Calculated properties

## Sc$_3$RhIn$_2$AlGe$_2$ (space group Amm2)
r2SCAN meta-GGA results
ω$_p$: 2.66 eV
square root of the mean-square Fermi velocity: 3.90 ×10⁵ m/s
resistivity–mean free path product (ρλ): 28.6 ×10⁻¹⁶ Ω m²
lowest plasma frequency ω$_p$: 2.63 eV
largest principal plasma frequency: 2.68 eV
best-axis ρλ: 24.9 ×10⁻¹⁶ Ω m²